Ru(CO)4 adsorbed on Al/Ru-terminated RuAl(110) by rev-vdW-DF2 (remark: a bond is so stretched that an adsorbate may be little more than its pieces; a ligand is bound by another atom than usual) -> nearest surface Al distance from adsorbate Ru 2.54 Å, nearest-neighbor distance from adsorbate Ru to surface Ru 2.72 Å, nearest surface Ru distance from adsorbate C 1.86 Å, nearest surface Al distance from adsorbate C 2.26 Å, nearest surface Ru distance from adsorbate O 2.25 Å, max. Ru-C bond length (adsorbate) 2.02 Å
a-In2O3, In atom (with a share of the trapped electrons; neighbours O at 2.09, 2.21, 2.30 and 2.38 Å; nearest metal In at 3.06 Å; 1.84 Å from the defect) at an O vacancy with one H 2.8 Å away (charge -1; as H on metal; the missing O was bonded to 4 In; the metals nearest to the vacant site are In at 1.8 Å, In at 2.1 Å, In at 2.1 Å, In at 2.6 Å and In at 3.7 Å) by LAK on r²SCAN geometries (remark: such values missed their lab check, which had only other elements; a learned potential made the glass; it may ionize in a larger cell; metals trap two of the electrons, and in HSE06 such forms are almost never as stable as charge +1) -> indium-115 quadrupolar coupling C_Q -257 MHz, η (EFG) 0.55
the reaction HCHO* → CH2* + O* on Mo(110) precovered with 10.7 O per nm², 1.12 nm² cell by harmonic transition-state theory on RPBE//rev-vdW-DF2 (remark: the layer has a lower arrangement that the search missed) -> log10 of the forward rate constant in s⁻¹ at 200 °C 3.4, log10 of the forward rate constant in s⁻¹ at 300 °C 5.1, log10 of the forward rate constant in s⁻¹ at 400 °C 6.3
germanium monovacancy near the interface of GeO2 with the (001) face of germanium, 7.9 Å into the Ge from interface 1, at a site bonded to 4 Ge by HSE06 (remark: one site in one model) -> total spin moment in charge state -3 1 μ_B, d_min(Ge–Ge) across the vacancy, q = -3 3.07 Å, max. Hirshfeld spin per atom (Ge, q = -3) 0.18 μ_B